compound  case  theory  remark  shortest bond from adsorbate F to surface La [Å]  shortest bond from adsorbate Mo to surface O [Å]  largest change in Mo-F bond length on adsorption [Å]
MoF6 adsorbed on bare hexagonal La2O3(0001)  coverage 0.83 per nm², intact  r2SCAN+rVV10  partly dissociated, with a bond stretched by over 18%; at best metastable, as a reacted form is lower in r2SCAN+rVV10; a bond of the surface opens  2.47  1.74  0.335